Relaxed structures from a DFT study of interstitial H in amorphous In-Ta oxide (In:Ta = 5:1)

They can include metastable forms and reference structures, such as a clean host or a free molecule. Learned potentials proposed many of the starting structures, and made any amorphous part.

A periodic cell (HIn50O100Ta10, charge +1), relaxed in r2SCAN:
161
Lattice="12.7196 0 0 0 12.7196 0 0 0 12.7196" pbc="T T T"
In 9.424 12.116 0.003
O 5.118 6.329 0.103
O 5.204 10.872 0.1
In 3.968 2.042 0.432
In 7.135 5.004 0.401
In 8.9 8.435 0.364
O 10.183 10.19 0.53
O 7.458 11.664 0.637
In 10.322 3.103 0.696
O 3.397 9.187 0.695
Ta 3.355 11.305 0.82
O 3.227 4.076 0.88
O 8.538 6.446 1.14
O 12.272 2.314 1.167
O 8.278 3.404 1.191
O 6.858 8.668 1.319
O 5.737 2.394 1.401
In 1.403 3.39 1.545
O 9.669 0.875 1.554
In 7.497 1.28 1.551
O 3.909 0.141 1.732
In 4 5.705 1.82
O 11.989 7.163 1.789
In 12.138 9.364 1.79
O 12.625 12.47 1.838
H 12.195 1.866 2.031
In 6.684 10.569 2.22
O 2.172 10.882 2.221
O 6.11 5.175 2.289
O 10.53 4.147 2.596
In 10.222 6.309 2.649
O 9.534 8.346 2.69
O 2.713 6.973 2.827
In 7.207 7.175 2.831
O 1.992 1.908 2.994
O 6.644 12.521 3
O 0.743 4.527 3.122
In 3.009 9.044 3.069
O 4.775 10.322 3.072
In 10.928 12.659 3.11
O 11.176 10.444 3.238
In 5.601 3.241 3.283
O 0.84 8.858 3.345
In 1.444 12.631 3.338
In 8.677 3.756 3.432
In 0.702 6.622 3.429
O 7.605 2.077 3.646
O 3.789 4.415 3.666
O 5.333 7.516 3.693
O 9.139 11.62 3.752
O 8.434 5.818 3.906
O 7.567 9.378 3.894
In 4.735 12.514 3.926
O 11.74 1.644 4.149
Ta 9.533 9.726 4.106
In 11.749 3.771 4.339
O 11.441 5.956 4.398
O 4.887 1.783 4.541
In 2.399 3.044 4.683
O 2.912 11.932 4.673
In 7.793 0.19 4.801
In 4.815 5.85 4.773
O 0.006 11.89 4.753
In 5.55 9.381 4.938
O 11.027 8.629 5.025
In 0.035 9.825 4.998
O 6.287 4.387 5.148
O 3.401 9.088 5.317
O 9.623 3.67 5.425
O 6.037 11.408 5.488
O 0.603 7.201 5.554
O 0.681 3.848 5.755
O 9.75 0.497 6.01
In 8.153 5.184 6.041
O 9.206 10.087 6.016
In 12.191 0.698 6.097
O 1.644 1.34 6.064
Ta 11.375 6.951 6.179
O 6.406 7.988 6.241
O 9.432 6.901 6.279
In 5.736 2.58 6.426
O 3.594 3.229 6.373
O 3.909 6.195 6.548
In 2.875 10.997 6.497
O 7.214 1.006 6.67
In 2.274 7.639 6.678
O 1.179 9.695 6.802
O 4.449 0.579 6.941
In 8.238 8.507 6.963
In 9.286 2.292 7.119
O 11.522 5.279 7.197
O 11.666 2.379 7.338
O 7.505 3.606 7.394
Ta 2.878 1.399 7.54
In 9.571 11.668 7.478
Ta 0.076 3.928 7.591
O 11.697 11.84 7.627
In 6.091 12.07 7.569
O 11.64 7.995 7.728
In 5.464 6.999 7.847
O 1.498 5.671 7.861
O 7.415 6.065 7.929
O 4.422 10.702 7.929
In 3.368 4.58 8.024
O 2.079 12.385 7.987
O 7.736 10.798 8.159
O 1.818 2.954 8.256
O 3.541 8.157 8.266
O 4.666 2.66 8.422
In 12.679 9.748 8.552
O 9.692 0.56 8.936
O 8.681 8.404 8.944
O 5.107 5.338 9.029
O 6.098 8.631 9.026
O 9.316 3.406 9.051
Ta 7.694 4.71 9.283
Ta 4.31 9.448 9.421
In 11.651 0.077 9.601
O 12.657 3.83 9.572
O 10.797 9.745 9.612
O 6.251 0.254 9.673
O 3.227 1.227 9.737
In 10.426 7.577 9.679
O 1.106 8.407 9.788
O 6.911 2.844 9.882
O 9.202 5.695 9.924
In 1.19 6.305 9.866
Ta 7.575 9.644 9.918
Ta 5.225 1.889 10.063
O 0.283 11.156 10.072
O 2.678 4.752 10.23
O 11.867 6.23 10.242
In 2.094 12.194 10.157
In 8.672 1.723 10.328
O 5.812 10.56 10.388
O 0.515 1.074 10.519
In 1.699 2.851 10.48
In 10.813 4.314 10.472
O 3.078 10.395 10.513
O 4.156 8.057 10.896
O 8.198 11.189 10.908
O 6.857 5.133 11.047
In 4.573 5.3 11.066
O 10.263 2.453 11.44
O 4.651 3.146 11.377
O 7.457 8.574 11.486
In 11.524 10.109 11.493
Ta 6.388 12.013 11.639
In 2.08 8.676 11.706
O 11.225 12.31 11.707
O 4.988 0.612 11.783
O 10.54 7.975 11.83
O 7.753 0.844 11.975
O 1.418 6.688 12.012
In 12.095 6.639 12.426
O 2.12 12.074 12.37
O 1.884 2.128 12.523
O 11.266 4.756 12.517
In 0.272 0.566 12.646
In 5.356 8.492 12.558
O 0.34 9.435 12.697

A periodic cell (HIn50O100Ta10, charge +1), relaxed in HSE06:
161
Lattice="12.7196 0 0 0 12.7196 0 0 0 12.7196" pbc="T T T"
O 0.299 9.424 0.02
O 5.082 6.32 0.084
O 5.184 10.88 0.09
In 3.987 2.038 0.419
In 7.151 5.002 0.388
In 8.878 8.434 0.354
O 10.13 10.19 0.488
O 7.431 11.685 0.648
In 10.318 3.124 0.694
O 3.375 9.201 0.69
Ta 3.347 11.31 0.826
O 3.227 4.037 0.921
O 12.275 2.347 1.09
O 8.28 3.414 1.193
O 8.514 6.464 1.157
O 6.828 8.661 1.316
O 5.741 2.36 1.419
O 9.661 0.858 1.555
In 7.504 1.27 1.561
In 1.411 3.343 1.573
O 3.904 0.139 1.727
H 12.245 1.722 1.839
In 3.989 5.684 1.812
O 12.004 7.1 1.79
In 12.045 9.26 1.813
O 12.652 12.649 1.869
In 6.671 10.566 2.216
O 2.17 10.896 2.234
O 6.095 5.165 2.257
O 10.523 4.164 2.598
In 10.219 6.325 2.672
O 9.648 8.39 2.652
O 2.727 6.977 2.814
In 7.174 7.143 2.804
O 1.991 1.914 3.043
O 6.661 12.504 3.034
O 0.745 4.525 3.112
In 2.981 9.054 3.061
O 4.778 10.29 3.068
In 10.946 12.7 3.121
O 11.189 10.488 3.203
In 5.598 3.228 3.279
O 0.819 8.843 3.344
In 8.681 3.773 3.429
In 0.72 6.609 3.434
In 1.467 12.637 3.357
O 7.625 2.091 3.631
O 3.798 4.406 3.676
O 5.369 7.485 3.747
O 7.623 9.381 3.849
O 9.184 11.661 3.807
O 8.425 5.833 3.894
In 4.761 12.496 3.966
Ta 9.552 9.763 4.099
O 11.691 1.657 4.225
In 11.762 3.776 4.32
O 11.455 5.97 4.397
O 4.926 1.772 4.548
In 2.397 3.052 4.712
O 2.928 11.934 4.684
In 7.811 0.234 4.803
In 4.815 5.817 4.788
O 0.023 11.906 4.76
In 5.546 9.352 4.933
O 11.042 8.66 5.023
In 0.046 9.849 4.987
O 6.301 4.381 5.141
O 3.391 9.087 5.296
O 9.623 3.716 5.41
O 5.992 11.353 5.49
O 0.623 7.189 5.562
O 0.683 3.858 5.752
In 8.154 5.2 6.037
O 9.221 10.109 6.01
O 9.698 0.554 6.052
In 12.218 0.712 6.119
O 1.65 1.353 6.082
Ta 11.388 6.966 6.173
O 9.442 6.91 6.282
O 6.433 8.027 6.278
In 5.747 2.57 6.425
O 3.609 3.234 6.38
O 3.915 6.206 6.547
In 2.877 11.014 6.507
O 7.149 0.965 6.648
In 2.303 7.672 6.644
O 1.177 9.714 6.797
O 4.426 0.558 6.941
In 8.275 8.535 6.961
In 9.354 2.363 7.103
O 11.543 5.297 7.185
O 11.669 2.413 7.325
O 7.538 3.59 7.375
In 9.55 11.715 7.475
In 6.072 12.043 7.548
Ta 2.889 1.405 7.55
Ta 0.095 3.956 7.59
O 11.671 11.878 7.618
O 11.649 8.001 7.712
In 5.47 7.008 7.849
O 1.494 5.644 7.881
O 7.393 6.027 7.93
O 4.404 10.699 7.937
In 3.362 4.584 8.027
O 2.077 12.401 7.989
O 7.737 10.802 8.161
O 1.826 2.961 8.261
O 3.541 8.163 8.253
O 4.677 2.644 8.414
In 12.702 9.707 8.572
O 8.679 8.418 8.948
O 9.705 0.524 8.995
O 9.326 3.396 9.045
O 5.061 5.363 9.029
O 6.076 8.624 9.045
Ta 7.71 4.686 9.275
Ta 4.286 9.445 9.431
In 11.656 0.046 9.607
O 12.65 3.82 9.566
O 10.847 9.689 9.646
O 6.233 0.246 9.673
O 3.232 1.229 9.734
In 10.41 7.569 9.707
O 1.132 8.392 9.797
O 6.921 2.828 9.868
O 9.205 5.677 9.904
In 1.189 6.3 9.878
Ta 7.544 9.639 9.914
Ta 5.231 1.877 10.055
O 0.284 11.149 10.058
In 2.091 12.196 10.142
O 11.864 6.229 10.231
In 8.677 1.717 10.326
O 2.665 4.743 10.254
O 5.791 10.561 10.384
O 0.518 1.065 10.505
In 1.694 2.847 10.475
In 10.816 4.308 10.464
O 3.049 10.4 10.492
O 4.131 8.09 10.909
O 8.162 11.171 10.915
O 6.87 5.109 11.041
In 4.577 5.269 11.059
O 10.225 2.481 11.447
O 4.67 3.138 11.372
O 7.445 8.576 11.483
In 11.519 10.108 11.518
Ta 6.382 12.009 11.635
In 2.048 8.682 11.727
O 11.236 12.3 11.727
O 5 0.622 11.776
O 10.525 7.943 11.857
O 7.764 0.823 11.963
O 1.39 6.699 12.012
In 12.081 6.618 12.421
O 2.117 12.06 12.366
O 1.908 2.12 12.512
O 11.219 4.77 12.496
In 0.295 0.567 12.611
In 5.329 8.487 12.561
In 9.41 12.119 12.718

A periodic cell (HIn50O100Ta10, charge +1), relaxed in r2SCAN:
161
Lattice="12.7196 0 0 0 12.7196 0 0 0 12.7196" pbc="T T T"
O 0.327 9.427 0.024
O 5.169 10.848 0.046
O 5.045 6.31 0.101
In 8.816 8.298 0.338
In 7.112 4.898 0.402
In 3.96 2.083 0.462
O 9.796 10.264 0.462
O 7.341 11.844 0.629
In 10.412 3.063 0.697
O 3.362 9.188 0.764
O 3.064 4.032 0.911
Ta 3.409 11.321 0.879
O 12.266 2.218 1.059
O 8.501 6.354 1.108
O 8.327 3.363 1.197
O 6.827 8.673 1.312
O 5.746 2.472 1.4
H 10.243 10.285 1.371
O 9.637 0.876 1.494
In 7.468 1.286 1.581
In 1.247 3.256 1.562
O 3.992 0.151 1.752
In 3.926 5.634 1.776
O 12.061 6.97 1.862
In 0.187 10.143 1.922
O 12.7 12.317 1.871
In 6.705 10.603 2.174
O 6.08 5.199 2.276
O 2.185 10.923 2.312
O 10.601 4.118 2.617
In 10.269 6.306 2.667
O 9.336 8.247 2.7
O 10.974 10.372 2.724
In 7.242 7.132 2.794
In 10.944 0.068 2.996
O 2.067 1.885 3.023
O 2.797 6.923 2.972
O 4.791 10.377 3.035
O 6.687 12.524 3.044
In 3.125 9.008 3.146
In 5.639 3.279 3.324
O 0.85 4.446 3.253
In 8.74 3.731 3.403
In 0.715 6.611 3.423
O 0.956 8.881 3.398
In 1.406 0.024 3.585
O 7.636 2.087 3.67
O 3.819 4.412 3.651
O 5.423 7.611 3.702
O 9.3 11.734 3.834
O 8.456 5.767 3.888
O 7.625 9.606 3.884
In 4.759 12.541 3.944
Ta 9.597 9.761 4.013
O 11.831 1.569 4.22
In 11.765 3.72 4.362
O 11.47 5.922 4.458
O 4.984 1.787 4.567
In 2.324 3.193 4.63
In 4.764 5.938 4.695
O 12.634 11.696 4.727
O 2.95 11.933 4.727
In 7.83 0.183 4.825
O 11.024 8.647 4.881
In 5.627 9.443 4.941
O 6.233 4.463 5.159
In 0.123 9.636 5.156
O 3.474 9.092 5.349
O 9.646 3.675 5.43
O 0.585 7.312 5.547
O 6.031 11.452 5.516
O 0.642 3.856 5.827
O 1.558 1.277 6.029
In 8.119 5.201 6.001
O 9.289 10.145 5.974
O 9.794 0.536 6.095
In 12.117 0.591 6.132
O 9.42 6.929 6.246
Ta 11.336 6.909 6.193
O 6.469 8.053 6.243
O 3.511 3.201 6.34
In 5.714 2.596 6.436
O 3.916 6.196 6.518
In 2.925 10.971 6.532
O 7.237 1.017 6.688
In 2.259 7.589 6.753
In 8.302 8.602 6.933
O 1.266 9.666 6.915
O 4.434 0.621 6.972
In 9.255 2.332 7.1
O 11.518 5.316 7.263
O 11.645 2.365 7.397
O 7.477 3.629 7.361
Ta 2.814 1.399 7.494
In 9.572 11.666 7.497
Ta 0.029 3.885 7.643
In 6.091 12.102 7.586
O 11.605 8.088 7.651
O 11.705 11.792 7.674
In 5.487 7.023 7.791
O 1.525 5.723 7.874
O 7.43 6.083 7.904
O 4.455 10.715 7.949
In 3.364 4.585 8.002
O 2.075 12.377 7.994
O 7.733 10.783 8.142
O 1.767 2.942 8.252
O 3.581 8.149 8.267
O 4.628 2.733 8.414
In 12.682 9.747 8.607
O 8.681 8.421 8.93
O 9.693 0.488 9.018
O 9.304 3.449 9.012
O 5.131 5.37 8.997
O 6.09 8.612 9.049
Ta 7.665 4.744 9.264
Ta 4.308 9.451 9.427
O 12.671 3.887 9.631
In 11.642 0.039 9.658
O 6.193 0.283 9.652
O 3.211 1.251 9.714
In 10.404 7.592 9.708
O 10.795 9.735 9.673
O 6.878 2.874 9.826
O 1.106 8.386 9.794
O 9.177 5.719 9.93
In 1.17 6.28 9.904
Ta 7.552 9.632 9.916
Ta 5.182 1.934 10.048
O 0.285 11.142 10.133
O 2.687 4.746 10.211
In 2.088 12.214 10.181
In 8.658 1.789 10.263
O 11.846 6.277 10.284
O 5.795 10.577 10.358
O 0.506 1.064 10.521
In 1.705 2.846 10.501
In 10.79 4.356 10.506
O 3.045 10.394 10.482
O 4.133 8.078 10.92
O 8.148 11.194 10.917
O 6.842 5.138 11.049
In 4.578 5.338 11.023
O 10.245 2.458 11.405
O 4.661 3.181 11.387
O 7.428 8.545 11.463
In 11.493 10.072 11.566
Ta 6.327 12.054 11.592
In 2.07 8.699 11.7
O 4.939 0.641 11.773
O 11.235 12.237 11.789
O 7.705 0.903 11.873
O 10.541 8.03 11.892
O 1.42 6.71 12.031
O 2.137 12.011 12.433
O 1.953 2.045 12.481
O 11.165 4.826 12.529
In 12.105 6.679 12.516
In 5.306 8.471 12.594
In 9.312 12.275 12.557
In 0.271 0.609 12.674

A periodic cell (HIn50O100Ta10, charge +1), relaxed in HSE06:
161
Lattice="12.7196 0 0 0 12.7196 0 0 0 12.7196" pbc="T T T"
O 0.332 9.463 0.034
O 5.157 10.874 0.048
O 4.974 6.325 0.082
In 8.802 8.3 0.337
In 3.972 2.076 0.448
In 7.152 4.882 0.388
O 9.787 10.255 0.454
O 7.332 11.849 0.631
In 10.423 3.082 0.692
O 3.346 9.216 0.743
Ta 3.396 11.327 0.872
O 12.271 2.225 1.042
O 3.086 3.99 0.975
O 8.495 6.361 1.1
O 8.343 3.357 1.198
O 6.803 8.668 1.297
O 5.75 2.429 1.413
H 10.229 10.279 1.359
O 9.632 0.853 1.483
In 7.479 1.275 1.59
In 1.259 3.225 1.583
O 3.969 0.147 1.756
In 3.926 5.629 1.782
O 12.054 6.95 1.868
In 0.175 10.16 1.933
O 12.699 12.328 1.882
O 6.08 5.179 2.224
In 6.681 10.604 2.16
O 2.18 10.927 2.314
O 10.599 4.131 2.619
In 10.269 6.325 2.699
O 9.313 8.24 2.719
O 10.953 10.37 2.708
In 7.243 7.105 2.764
O 2.784 6.954 2.913
In 10.946 0.091 2.985
O 4.789 10.35 3.038
O 2.025 1.882 3.077
O 6.688 12.514 3.053
O 0.858 4.454 3.24
In 3.1 9.024 3.157
In 5.638 3.273 3.307
In 8.751 3.729 3.404
In 0.722 6.619 3.41
O 0.94 8.904 3.406
In 1.423 -0.001 3.596
O 7.659 2.083 3.654
O 3.838 4.435 3.671
O 5.474 7.57 3.736
O 8.45 5.756 3.878
O 7.635 9.66 3.86
O 9.337 11.761 3.87
Ta 9.59 9.78 4.012
In 4.771 12.534 3.961
O 11.779 1.585 4.234
In 11.781 3.731 4.345
O 11.483 5.93 4.455
O 4.998 1.788 4.553
In 2.333 3.213 4.637
In 4.811 5.915 4.729
O 12.646 11.701 4.732
O 2.966 11.934 4.742
In 7.835 0.194 4.812
O 11.017 8.661 4.88
In 5.637 9.426 4.936
O 6.26 4.438 5.143
In 0.112 9.641 5.168
O 3.48 9.084 5.337
O 9.64 3.696 5.427
O 0.606 7.305 5.535
O 6.003 11.431 5.513
O 0.646 3.859 5.814
In 8.127 5.195 6.002
O 9.279 10.148 5.973
O 9.78 0.567 6.128
In 12.104 0.599 6.127
O 1.54 1.272 6.059
Ta 11.354 6.916 6.189
O 3.512 3.203 6.343
O 9.434 6.911 6.259
O 6.485 8.078 6.274
In 5.711 2.577 6.428
O 3.94 6.201 6.526
In 2.933 10.958 6.535
O 7.214 0.998 6.658
In 2.276 7.586 6.744
In 8.334 8.591 6.929
O 1.269 9.669 6.907
O 4.434 0.64 6.974
In 9.267 2.365 7.084
O 11.554 5.33 7.255
O 11.649 2.391 7.378
O 7.481 3.614 7.356
Ta 2.809 1.398 7.492
In 9.56 11.691 7.494
Ta 0.044 3.887 7.631
O 11.632 8.111 7.605
In 6.083 12.097 7.567
O 11.683 11.809 7.666
In 5.493 7.037 7.81
O 1.548 5.726 7.883
O 7.41 6.049 7.909
O 4.457 10.725 7.948
In 3.368 4.585 8.011
O 2.101 12.375 7.995
O 1.771 2.948 8.249
O 3.591 8.175 8.25
O 7.739 10.808 8.154
O 4.64 2.747 8.415
In 12.703 9.708 8.621
O 8.687 8.441 8.926
O 9.3 3.438 9.002
O 5.094 5.397 9.015
O 9.705 0.459 9.063
O 6.08 8.621 9.059
Ta 7.666 4.717 9.264
Ta 4.298 9.466 9.429
O 6.169 0.282 9.646
O 12.666 3.882 9.616
In 11.648 0.011 9.659
O 3.204 1.263 9.71
O 10.843 9.669 9.702
O 6.886 2.858 9.828
In 10.362 7.578 9.766
O 1.139 8.37 9.79
O 9.168 5.693 9.932
In 1.158 6.272 9.908
Ta 7.534 9.642 9.907
Ta 5.179 1.928 10.036
O 0.285 11.138 10.108
O 2.667 4.736 10.234
In 2.079 12.221 10.169
In 8.669 1.782 10.263
O 11.833 6.279 10.27
O 5.787 10.581 10.364
O 0.497 1.054 10.525
In 1.695 2.839 10.496
In 10.797 4.352 10.495
O 3.03 10.414 10.459
O 4.122 8.127 10.924
O 8.128 11.189 10.921
In 4.573 5.303 11.031
O 6.842 5.111 11.057
O 10.218 2.493 11.411
O 4.664 3.169 11.382
O 7.46 8.556 11.447
In 11.495 10.065 11.581
Ta 6.327 12.059 11.588
In 2.058 8.702 11.7
O 4.949 0.652 11.764
O 11.234 12.221 11.796
O 7.717 0.882 11.857
O 10.539 8.012 11.925
O 1.387 6.728 12.023
O 2.133 12.02 12.428
O 1.954 2.053 12.478
O 11.174 4.82 12.508
In 12.094 6.661 12.528
In 5.271 8.468 12.605
In 9.305 12.26 12.553
In 0.273 0.61 12.674

A periodic cell (HIn50O100Ta10, charge +1), relaxed in r2SCAN:
161
Lattice="12.7196 0 0 0 12.7196 0 0 0 12.7196" pbc="T T T"
O 0.319 9.396 0.009
O 5.154 10.817 0.021
O 5.114 6.271 0.078
In 7.156 4.953 0.346
In 8.857 8.402 0.34
In 3.938 2.048 0.42
O 9.87 10.233 0.394
In 10.436 3.011 0.678
O 3.394 9.102 0.703
O 7.292 11.837 0.656
O 3.105 4.028 0.865
Ta 3.401 11.269 0.86
O 12.291 2.173 1.076
O 8.326 3.364 1.114
O 8.531 6.408 1.092
O 6.838 8.679 1.297
O 5.715 2.382 1.382
O 9.621 0.852 1.464
In 7.463 1.262 1.489
In 1.244 3.314 1.47
O 3.973 0.092 1.749
In 3.983 5.616 1.755
O 12.012 6.994 1.827
In 0.128 10.109 1.905
O 12.711 12.294 1.885
O 6.146 5.136 2.247
In 6.698 10.588 2.208
O 2.196 10.772 2.275
O 10.583 4.108 2.571
In 10.248 6.309 2.637
O 2.684 6.846 2.792
In 7.245 7.145 2.765
O 9.315 8.256 2.77
In 10.892 12.672 2.923
O 2.122 1.992 2.957
In 3.102 8.852 2.985
O 4.733 10.331 2.962
O 11.098 10.371 3.012
O 0.814 4.451 3.201
O 6.674 12.474 3.151
In 5.623 3.234 3.272
In 8.692 3.778 3.302
In 0.653 6.605 3.393
O 0.913 8.836 3.391
O 7.635 2.103 3.566
O 3.866 4.452 3.626
O 5.337 7.517 3.582
In 1.088 0.404 3.69
H 2.603 11.245 3.75
O 9.232 11.707 3.779
O 8.434 5.777 3.879
O 7.538 9.584 3.936
In 4.722 12.533 3.897
Ta 9.596 9.736 4.035
O 11.857 1.499 4.155
In 11.73 3.705 4.322
O 11.422 5.909 4.428
O 4.947 1.762 4.524
O 2.738 11.894 4.496
In 2.326 3.319 4.57
In 7.965 0.345 4.742
In 4.868 5.883 4.742
O 12.625 11.729 4.814
In 5.533 9.306 4.852
O 11.002 8.614 4.97
O 6.271 4.375 5.146
In 0.096 9.668 5.115
O 3.37 8.985 5.229
O 9.662 3.627 5.345
O 0.558 7.233 5.54
O 5.25 11.214 5.638
O 0.613 3.84 5.77
O 1.531 1.251 5.869
In 8.149 5.135 5.988
O 9.237 10.133 5.974
O 9.761 0.559 6.08
In 12.048 0.544 6.183
Ta 11.314 6.913 6.17
O 6.419 7.915 6.161
O 3.491 3.188 6.29
O 9.385 6.896 6.258
In 5.707 2.515 6.407
In 3.055 10.88 6.438
O 3.885 6.146 6.492
O 7.102 0.806 6.566
In 2.247 7.576 6.68
O 4.367 0.621 6.906
In 8.228 8.566 6.888
O 1.278 9.655 6.862
In 9.402 2.374 7.13
O 11.46 5.271 7.225
O 11.652 2.354 7.34
O 7.547 3.496 7.311
Ta 2.728 1.346 7.39
In 9.481 11.662 7.493
Ta 0.039 3.932 7.604
In 5.97 12.017 7.564
O 11.621 8.013 7.677
O 11.618 11.744 7.676
O 1.471 5.617 7.835
In 5.457 6.973 7.79
O 7.388 5.977 7.881
O 2.013 12.343 7.868
In 3.354 4.524 7.974
O 7.643 10.743 8.084
O 4.295 10.786 8.133
O 1.751 2.875 8.194
O 3.586 8.148 8.18
O 4.68 2.721 8.37
In 12.701 9.685 8.595
O 8.664 8.41 8.883
O 9.687 0.498 8.973
O 9.337 3.434 9.03
O 5.062 5.348 8.989
O 6.058 8.603 8.975
Ta 7.689 4.686 9.262
Ta 4.255 9.382 9.456
O 6.158 0.229 9.623
O 3.217 1.192 9.646
O 12.662 3.834 9.578
In 10.388 7.562 9.686
O 1.19 8.328 9.73
O 10.821 9.687 9.675
In 11.63 12.678 9.66
O 6.904 2.817 9.817
O 9.173 5.695 9.926
In 1.169 6.234 9.88
Ta 7.516 9.584 9.896
Ta 5.176 1.895 9.999
O 0.312 11.092 10.092
In 2.106 12.153 10.119
O 2.661 4.69 10.18
O 11.848 6.24 10.242
In 8.675 1.746 10.281
In 1.692 2.781 10.438
O 5.762 10.504 10.365
O 0.518 1.004 10.477
In 10.814 4.331 10.498
O 3.036 10.332 10.577
O 4.135 7.97 10.888
O 8.1 11.16 10.871
O 6.837 5.105 11.001
In 4.546 5.301 11.014
O 4.649 3.141 11.338
O 10.26 2.442 11.391
O 7.403 8.495 11.436
In 11.415 10.024 11.612
Ta 6.305 12.014 11.572
O 4.932 0.612 11.75
In 2.044 8.653 11.698
O 11.24 12.247 11.763
O 7.714 0.837 11.866
O 10.52 7.936 11.854
O 1.409 6.665 12.005
O 1.939 2.045 12.44
O 2.128 11.998 12.434
O 11.275 4.746 12.515
In 12.096 6.65 12.491
In 0.282 0.574 12.649
In 5.333 8.441 12.551
In 9.308 12.143 12.584

A periodic cell (HIn50O100Ta10, charge +1), relaxed in HSE06:
161
Lattice="12.7196 0 0 0 12.7196 0 0 0 12.7196" pbc="T T T"
O 0.318 9.434 0.029
O 5.145 10.839 0.014
O 5.069 6.271 0.05
In 7.178 4.939 0.328
In 8.818 8.387 0.306
In 3.959 2.05 0.395
O 9.815 10.208 0.363
In 10.449 3.026 0.675
O 3.39 9.12 0.692
O 7.279 11.845 0.656
O 3.116 3.998 0.904
Ta 3.401 11.269 0.865
O 12.302 2.179 1.047
O 8.339 3.364 1.116
O 8.522 6.412 1.084
O 6.819 8.671 1.293
O 5.72 2.354 1.394
O 9.615 0.825 1.46
In 7.47 1.255 1.491
In 1.261 3.281 1.489
In 3.979 5.61 1.745
O 3.964 0.084 1.76
O 12.004 6.972 1.833
In 0.131 10.13 1.929
O 12.716 12.305 1.91
O 6.134 5.127 2.2
In 6.681 10.592 2.192
O 2.2 10.761 2.282
O 10.593 4.118 2.57
In 10.244 6.326 2.665
In 7.245 7.115 2.738
O 2.696 6.866 2.77
O 9.276 8.235 2.833
In 10.892 12.676 2.919
O 2.092 1.998 3.008
In 3.092 8.867 2.989
O 4.738 10.31 2.959
O 11.059 10.362 2.977
O 0.825 4.464 3.19
O 6.672 12.472 3.155
In 5.629 3.235 3.261
In 8.716 3.765 3.296
In 0.66 6.614 3.381
O 0.9 8.846 3.407
O 7.648 2.107 3.556
O 3.881 4.464 3.629
O 5.396 7.498 3.627
In 1.071 0.411 3.733
H 2.602 11.264 3.734
O 9.272 11.741 3.841
O 8.42 5.749 3.866
O 7.546 9.667 3.927
In 4.725 12.542 3.896
Ta 9.583 9.753 4.047
O 11.833 1.5 4.159
In 11.745 3.717 4.312
O 11.435 5.923 4.424
O 4.955 1.77 4.513
O 2.737 11.897 4.488
In 2.333 3.353 4.569
In 7.955 0.356 4.737
In 4.881 5.871 4.752
In 5.557 9.311 4.847
O 12.597 11.728 4.813
O 11.001 8.629 4.981
O 6.272 4.365 5.147
In 0.084 9.68 5.127
O 3.384 8.982 5.211
O 9.68 3.652 5.324
O 0.578 7.213 5.54
O 5.221 11.211 5.628
O 0.617 3.835 5.757
O 1.492 1.221 5.879
In 8.145 5.133 5.98
O 9.232 10.127 5.988
O 9.726 0.593 6.126
In 12.002 0.54 6.182
Ta 11.329 6.919 6.165
O 6.438 7.959 6.198
O 3.475 3.183 6.296
O 9.394 6.875 6.273
In 5.698 2.504 6.4
In 3.071 10.866 6.424
O 7.053 0.787 6.533
O 3.888 6.156 6.482
In 2.275 7.597 6.641
O 1.284 9.658 6.846
O 4.353 0.65 6.92
In 8.262 8.552 6.905
In 9.45 2.436 7.104
O 11.482 5.277 7.208
O 11.658 2.371 7.31
O 7.588 3.493 7.295
Ta 2.691 1.33 7.368
In 9.463 11.684 7.502
Ta 0.056 3.944 7.597
In 5.953 12.018 7.554
O 11.641 8.014 7.659
O 11.591 11.754 7.666
In 5.45 6.99 7.794
O 1.467 5.58 7.854
O 7.347 5.937 7.898
O 2.028 12.334 7.869
In 3.342 4.518 7.974
O 4.3 10.792 8.12
O 7.638 10.765 8.097
O 1.747 2.855 8.191
O 3.583 8.183 8.152
O 4.751 2.783 8.373
In 0.02 9.644 8.612
O 8.677 8.436 8.902
O 9.363 3.415 9.026
O 4.942 5.429 9.004
O 6.041 8.612 8.981
O 9.706 0.429 9.051
Ta 7.727 4.658 9.261
Ta 4.239 9.395 9.452
O 6.145 0.239 9.614
O 3.228 1.217 9.635
O 12.647 3.802 9.558
In 10.388 7.549 9.709
O 1.228 8.308 9.732
O 10.892 9.627 9.708
In 11.645 12.627 9.673
O 6.943 2.804 9.821
O 9.197 5.678 9.903
In 1.176 6.226 9.897
Ta 7.486 9.595 9.884
Ta 5.189 1.906 9.976
O 0.339 11.092 10.051
In 2.114 12.171 10.107
O 2.624 4.664 10.22
O 11.857 6.231 10.237
In 8.698 1.729 10.28
In 1.679 2.763 10.436
O 5.743 10.522 10.357
O 0.517 0.986 10.492
In 10.831 4.319 10.493
O 3.017 10.354 10.55
O 4.119 8.024 10.891
O 8.075 11.146 10.876
O 6.857 5.088 10.987
In 4.533 5.272 11.014
O 4.675 3.142 11.329
O 10.239 2.466 11.405
O 7.376 8.503 11.424
In 11.396 9.995 11.648
Ta 6.304 12.022 11.566
O 4.952 0.631 11.742
In 2.032 8.671 11.703
O 11.253 12.209 11.786
O 7.733 0.814 11.855
O 10.511 7.907 11.874
O 1.383 6.696 12.011
O 1.954 2.038 12.442
O 2.136 11.995 12.441
O 11.274 4.743 12.499
In 12.087 6.631 12.502
In 5.316 8.439 12.547
In 9.303 12.131 12.58
In 0.294 0.563 12.656
